Computed values

When HfO2 (Pca2_1, no. 29) is calculated with PBEsol, the calculated electronic band gap is 4.41 eV. In experiments on HfO2 (phase not stated), the band gap is 6.0 eV (gate oxide).

When CoPd (P-6m2, no. 187) is calculated with PBE, the DOS within ~0.2 eV of EF is 1.000 states/eV per atom, the mean magnitude of the group velocity on the Fermi surface is 3.380 10⁵ m/s, the spin polarization P close to the Fermi level is -74.33 % and the largest local magnetic moment (spin contribution) is 1.927 μB. Experimentally, CoPd (phase not stated) has an ordered moment of 2 μB (for Co, neutron diffraction).

We ran PBE on a (010)-oriented W2GeSi3 surface (Cmmm, no. 65) (11.9 Å slab) and found that its DOS within ~0.2 eV of EF is 0.460 states/eV per atom.

We ran PBEsol on the (11-20) surface of In5P2As3 (R3m) (6.4 Å film) and found that its ionization energy is 5.03 eV.

When Cs2CoNiCl6 (P-3m1) is calculated with PBE (remark: doubtful), the electron band mass is 6.45 m0.

We ran LDA on Ge2SiC (Pmn2_1, no. 31) and found that its calculated electronic band gap is 0.00 eV.

When the (11-20) surface of YAlN2 (R-3m) (9.6 Å film) is calculated with LDA, the conduction band minimum below the vacuum level is 2.26 eV.

We ran PBE on Ir4Pd4Ge3Si5 (Pm, no. 6) (remark: doubtful: it includes the strain energy of another functional's geometry) and found that its formation enthalpy is -0.55 eV atom⁻¹.

When GaAl3Sb4 (R3m, no. 160) is calculated with PBE, the cell volume per atom is 30.2 Å³ per atom.

We ran PBEsol on LaSbTe (P4/nmm, no. 129) (remark: doubtful) and found that its DOS within ~0.4 eV of EF is 0.221 states/eV per atom.

When a neutral Cr vacancy (6-fold site) in CuCrOS (Pm) (32-atom cell) is calculated with LDA (remark: doubtful: the moment doesn't fit the electron count, so bands are partly filled on this k-mesh), the total spin magnetic moment of the cell is 2.388 μB and the largest local magnetic moment (spin contribution) is 2.550 μB.

When the (0001) surface of β-Ge3N4 (P63/m) (6.2 Å film) is calculated with HSE06@PBE, the calculated direct band gap is 2.403 eV.

When In3Ga2Te3Se2 (C2/m) is calculated with PW91, the DOS within ~0.4 eV of EF is 0.416 states/eV per atom.

We ran PBE+D3(BJ) on a 2D sheet of Bi2S3 (R-3m, no. 166) (1-layer) and found that its average nearest-neighbor distance ⟨dNN⟩ is 2.777 Å, its out-of-plane distance between the outermost atoms is 6.644 Å and its length of lattice vector a is 3.997 Å.

We ran PBE on a neutral missing Ti atom (v_{Ti}) in TiSi2C3 (I-4m2, no. 119) (54-atom supercell) and found that its average outward displacement of the defect's nearest neighbors is 0.132 Å and its maximum change in position of a host atom is 0.151 Å.

When substitutional N on the O site (N_{O}) (3-fold site) in ScHO2 (Cmc2_1, no. 36) (doped with 6.25% nitrogen) is calculated with rev-vdW-DF2 (remark: doubtful: the cells may differ in a second way, such as a distortion that only some of them made, so their differences needn't come from the stated change), the calculated maximum bandgap in the neighbourhood of the Fermi energy is 3.815 eV and the calculated E_gap (HOMO-LUMO) is 0.444 eV.